Calculated properties

According to HSE06, MgCdS2 in P4/mmm (on the lattice of MgCdSe2) has a bulk elastic modulus of 42 GPa.

According to SevenNet-0+D3(BJ) (machine-learned potential), C$_{18}$H$_{14}$N$_{2}$O$_{2}$S$_{2}$ in #14 has a bulk elastic modulus of 18 GPa.

According to r2SCAN, Cd2Hg4Se3Te3 in P3m1 has a bulk elastic modulus of 44 GPa.

At the HSE06 level, CaPt$_{3}$B in #99 shows a bulk elastic modulus of 169 GPa.

According to PET-OMat-S (machine-learned potential), Ta$_{7}$W$_{5}$ in #65 has a bulk elastic modulus of 222 GPa.

At the PET-OMat-S (machine-learned potential) level, U$_{2}$NiHgSn$_{2}$ in #187 shows a bulk elastic modulus of 80 GPa.

At the HSE06 level, Pt$_{2}$ZnGe$_{2}$ in #164 shows a bulk elastic modulus of 136 GPa.

At the PET-OMat-S (machine-learned potential) level, Ni$_{8}$Ga in #139 shows a bulk elastic modulus of 195 GPa.